ordered Ga0.5Al0.5Sb (P-4m2, no. 115), Ti_{Al} defect, alloy with ordered site occupancies | DD-RSH-CAM (remark: this method missed its lab check on levels) | 0–0 transition energy for hole capture starting from charge state -1: 0.62 eV | relaxation energy for hole capture in charge state -1: 0.08 eV | emission peak energy for radiative hole capture in charge state -1: 0.54 eV | full width at half maximum of the emission band at 300 K for hole capture at charge -1: 0.15 eV
zincblende ZnS, Sn_{S} defect | HSE | zero-phonon energy for electron capture at a centre of charge +1: 1.71 eV | E_rel (e⁻ capture at q = +1): 0.54 eV | average phonon energy ⟨ħω⟩ for electron trapping at a defect of charge +1: 25 meV | lower bound on the HR factor for electron capture at charge +1: 21.6 | classical barrier for nonradiative electron capture in the +1 charge state: 0.63 eV | peak photon energy emitted if electron capture by the +1 charge state is radiative: 1.17 eV
InAlP2 (P-4m2), interstitial Ni | DD-RSH-CAM (remark: a lower state may be missing; this method missed its lab check on levels) | zero-phonon energy for electron capture at a centre of charge +2: 1.59 eV | E_rel (e⁻ capture at q = +2): 0.19 eV | average phonon energy ⟨ħω⟩ for electron trapping at a defect of charge +2: 34 meV | lower bound on the HR factor for electron capture at charge +2: 5.4 | classical barrier for nonradiative electron capture in the +2 charge state: 2.66 eV | peak photon energy emitted if electron capture by the +2 charge state is radiative: 1.41 eV
wurtzite CdS (P63mc), interstitial Pt | HSE (remark: a lower state may be missing; a charge may not be stable; this method missed its lab check on levels) | zero-phonon energy for electron capture at a centre of charge +1: 1.38 eV | E_rel (e⁻ capture at q = +1): 0.39 eV | average phonon energy ⟨ħω⟩ for electron trapping at a defect of charge +1: 30 meV | lower bound on the HR factor for electron capture at charge +1: 12.9 | classical barrier for nonradiative electron capture in the +1 charge state: 0.62 eV | peak photon energy emitted if electron capture by the +1 charge state is radiative: 0.98 eV
Ta3N5 (Cmcm, no. 63), Au_{i} defect | r2SCAN with HSE06 band edges (remark: a lower state may be missing) | zero-phonon energy for electron capture at a centre of charge +3: 1.44 eV | E_rel (e⁻ capture at q = +3): 0.72 eV | average phonon energy ⟨ħω⟩ for electron trapping at a defect of charge +3: 52 meV | lower bound on the HR factor for electron capture at charge +3: 14.0 | classical barrier for nonradiative electron capture in the +3 charge state: 0.18 eV | FWHM at 300 K of the luminescence from electron capture by a centre of charge +3: 0.52 eV
luzonite Ga3AlAs4 (P-43m), Cr on Ga's site, an ordered alloy | DD-RSH-CAM (remark: this method missed its lab check on levels) | zero-phonon energy for electron capture at a centre of charge 0: 1.43 eV | E_rel (e⁻ capture at q = 0): 0.17 eV | average phonon energy ⟨ħω⟩ for electron trapping at a defect of charge 0: 26 meV | lower bound on the HR factor for electron capture at charge 0: 6.4 | classical barrier for nonradiative electron capture in the 0 charge state: 2.37 eV | peak photon energy emitted if electron capture by the 0 charge state is radiative: 1.26 eV
rhombohedral BaTiO3 (R3m), Au on Ba's site | r2SCAN with HSE06 band edges (remark: this method missed its lab check on levels) | 0–0 transition energy for hole capture starting from charge state 0: 2.37 eV | relaxation energy for hole capture in charge state 0: 1.36 eV | classical barrier height Eb for nonradiative h⁺ capture at q = 0: 0.19 eV
zincblende BP (F-43m, no. 216), Bi_{B} defect | DD-RSH-CAM | zero-phonon energy for electron capture at a centre of charge +2: 1.16 eV | E_rel (e⁻ capture at q = +2): 0.09 eV | peak photon energy emitted if electron capture by the +2 charge state is radiative: 1.07 eV | FWHM at 300 K of the luminescence from electron capture by a centre of charge +2: 0.16 eV
1T-HfS2 (P-3m1), Pd on Hf's site | r2SCAN+rVV10 with HSE06 band edges (remark: a lower state may be missing) | 0–0 transition energy for hole capture starting from charge state -1: 1.21 eV | relaxation energy for hole capture in charge state -1: 0.55 eV | mean phonon energy ħω for hole capture at q = -1: 26 meV | lower bound on the Huang–Rhys factor S for hole capture in charge state -1: 21.6 | classical barrier height Eb for nonradiative h⁺ capture at q = -1: 0.20 eV | full width at half maximum of the emission band at 300 K for hole capture at charge -1: 0.41 eV
ordered Mg0.125Zn0.875Se (F-43m, no. 216), Cu_{Zn} defect, ordered compound, not a random alloy, Wyckoff site 4b, 4 × Se at d_avg = 2.47 Å | HSE (remark: this method missed its lab check on levels) | zero-phonon energy for electron capture at a centre of charge 0: 1.70 eV | E_rel (e⁻ capture at q = 0): 0.20 eV | average phonon energy ⟨ħω⟩ for electron trapping at a defect of charge 0: 24 meV | lower bound on the HR factor for electron capture at charge 0: 8.2 | classical barrier for nonradiative electron capture in the 0 charge state: 2.87 eV | peak photon energy emitted if electron capture by the 0 charge state is radiative: 1.50 eV
HfZrO4 (P21), Mn on Zr's site, an ordered alloy | HSE (remark: this method missed its lab check on levels) | zero-phonon energy for electron capture at a centre of charge -1: 3.04 eV | E_rel (e⁻ capture at q = -1): 1.56 eV | average phonon energy ⟨ħω⟩ for electron trapping at a defect of charge -1: 68 meV | lower bound on the HR factor for electron capture at charge -1: 23.1 | classical barrier for nonradiative electron capture in the -1 charge state: 0.35 eV | peak photon energy emitted if electron capture by the -1 charge state is radiative: 1.47 eV
CdTe, Ti_{i} defect | DD-RSH-CAM (remark: a lower state may be missing; this method missed its lab check on levels) | 0–0 transition energy for hole capture starting from charge state +1: 1.63 eV | relaxation energy for hole capture in charge state +1: 0.22 eV | mean phonon energy ħω for hole capture at q = +1: 16 meV | lower bound on the Huang–Rhys factor S for hole capture in charge state +1: 13.9 | classical barrier height Eb for nonradiative h⁺ capture at q = +1: 2.27 eV | emission peak energy for radiative hole capture in charge state +1: 1.41 eV